Calculated properties

Crystal, Space group, Case, Functional, Result
MgTe4Zn3, P-43m, "+3% (110) biaxial strain, out-of-plane dimension fixed", GGA-PBEsol, "energy relative to the unstrained cell 16.48 meV/atom; mean in-plane stress, positive in tension 2.824 GPa"
As3Ga4InP2, R3m, ε_biax = -2.4% in the (0001) plane, r2SCAN+rVV10+SOC, "energy relative to the unstrained cell 14.68 meV/atom; mean in-plane stress, positive in tension -4.506 GPa"
FeNiP, P-62m, +1.8% shear strain between [11-20] and [0001], SevenNet-l3i5 (machine-learned potential), energy relative to the unstrained cell 0.783 meV/atom; shear stress 1.277 GPa
BaMo2O8Sr, Pm, ε_biax = +1.6% in the (100) plane, N12, "energy relative to the unstrained cell 1.018 meV/atom; mean in-plane stress, positive in tension 0.779 GPa"
HgZn4Te5, R3m, "+3% uniaxial strain along [1-100], other dimensions held", r2SCAN+D4, "energy relative to the unstrained cell 6.515 meV/atom; uniaxial stress, positive in tension 2.313 GPa"
HfNNb2, P4/nmm, "+3% (001) biaxial strain, out-of-plane dimension fixed", GGA-PBEsol, "energy relative to the unstrained cell 35.52 meV/atom; mean in-plane stress, positive in tension 11.97 GPa"
AgClSSr, P4/nmm, "uniaxial ε_[001] = +2.4%, ε_⊥ = 0", GGA-PBEsol, "energy relative to the unstrained cell 2.550 meV/atom; uniaxial stress, positive in tension 1.523 GPa"
Br3ClH3I2Li3, Cm, ε_biax = +1% in the (001) plane, MACE-MPA-0+D3(BJ) (machine-learned potential), "energy relative to the unstrained cell 0.450 meV/atom; mean in-plane stress, positive in tension 0.286 GPa"